DFT results

According to B2GP-PLYP-D3(BJ)//ωB97X-D3(BJ), the unimolecular decomposition of SiHFCl(g) to SiHCl(g) and F(g) (remark: not checked against measurements) has a BDE at 0 K of 5.15 eV.

According to binary-encounter-Bethe (BEB) theory on Hartree-Fock orbitals with an ωB97M-V threshold, gaseous InH2 (name: indium dihydride) (remark: not checked against measurements) has a maximum total electron-impact ionization cross section of 5.40 Å² and an electron energy E_max at peak ionization cross section of 63 eV.